When an O atom (bonded to 2 In and 1 Ga; 3.11 Å from the defect) at an O vacancy holding two H (charge +2; as one H on metal and a hydroxyl; the missing O was bonded to 2 In and 2 Ga; nearest metals Ga at 1.8 Å, Ga at 2.2 Å, In at 2.4 Å, In at 2.5 Å and Zn at 3.5 Å) in amorphous In-Ga-Zn oxide (In:Ga:Zn = 4:2:3) is calculated with r2SCAN (remark: not checked against measurements; a learned potential made the glass; without the cell's charged background, about 0.2 eV higher per unit of positive charge; with the core hole its sign may differ), the initial-state O 1s binding-energy shift (relative to its element's mean in the defect-free film) is 0.26 eV and the initial-state O 1s binding-energy shift (relative to the same atom without the defect) is -0.04 eV.

We ran scalar-relativistic CCSD(T) on an isolated neutral S–Ir atom pair (lowest state identified, spin-unrestricted SCF) (remark: unlike r2SCAN's) and found that its net number of unpaired spins (1.8 Å apart) is 1.

When the reaction OH* + EtOH → OEt* + H2O (EtOH = ethanol) on TiN(111), with a full layer of O in the places of the next N, and H on one O in three (0.93 nm² cell) is calculated with r²SCAN+rVV10, the length of the new Ti-O bond in the product is 2.13 Å.

We ran r²SCAN+rVV10 on the band of the N-H stretch of weakly hydrogen-bonded NH bonded to two Si (one mode per cell) at the reacting site before the step N-H* + SiMe2(NMe2)2 → N-SiMe2(NMe2)* + HNMe2 on NH₂/NH-terminated β-Si₃N₄(0001) (6.0 NH₂ nm⁻², 6.0 NH nm⁻²) (cell covering 1.5 square nanometres) (remark: such values missed their lab check in r2SCAN+rVV10; rough for a hydrogen-bonded group) and found that its anharmonic wavenumber (Morse estimate) is 3222 cm-1.

We ran transition-state theory with Eckart tunneling on ωB97M-V//ωB97X-D3(BJ) on the gas-phase reaction Si(CH3)2(N(CH3)2)2 + SiF(OH)(OSiH3)2 → Si(CH3)2(N(CH3)2)(OSiF(OSiH3)2) + HN(CH3)2 (second reactant: a molecular model of a silanol beside a fluoride; surface modeled: silica) (remark: not checked against measurements; part of the path wasn't followed, so the barrier may be higher) and found that its log10 of the rate constant in cm³ molecule⁻¹ s⁻¹ (100 °C, high-pressure limit) is -21.1, its log10 of the rate constant in cm³ molecule⁻¹ s⁻¹ (200 °C, high-pressure limit) is -20.5, its log10 of the rate constant in cm³ molecule⁻¹ s⁻¹ (300 °C, high-pressure limit) is -20.1 and its log10 of the rate constant in cm³ molecule⁻¹ s⁻¹ (400 °C, high-pressure limit) is -19.8.

When the gas-phase electron-impact dissociative ionization e + Se(SH)₂ → Se(SH)⁺ + SH + 2e is calculated with ωB97M-V//ωB97X-D3(BJ) (remark: not checked against measurements; a ground state's spin is unsure), the thermochemical threshold energy at 0 K is 11.22 eV.

When the gas-phase dissociative electron attachment e⁻ + TiCp2Cl2 → TiCp2Cl⁻ + Cl is calculated with B2GP-PLYP-D3(BJ)//ωB97X-D3(BJ) (remark: not checked against measurements), the thermochemical threshold energy at 0 K is 2.93 eV.

When the reaction CF3COOH → O2CCF3* + H* on amorphous HfO2 with 6.7 OH per nm² (1.19 nm² cell, gas at 10 Pa) is calculated with transition-state theory on optB88-vdW//r²SCAN+rVV10 (remark: r2SCAN+rVV10 missed its lab check on sticking probabilities; no saddle was found; one patch of a glass that a learned potential made; other bonds change too; the product can fall back, so it assumes a further step that takes 1 s), the log10 of the net rate per site in s⁻¹, ignoring competing reactions (150 °C) is 4.3, the log10 of the net rate per site in s⁻¹, ignoring competing reactions (250 °C) is 1.6, the log10 of the net rate per site in s⁻¹, ignoring competing reactions (350 °C) is -0.9 and the log10 of the net rate per site in s⁻¹, ignoring competing reactions (450 °C) is -2.7.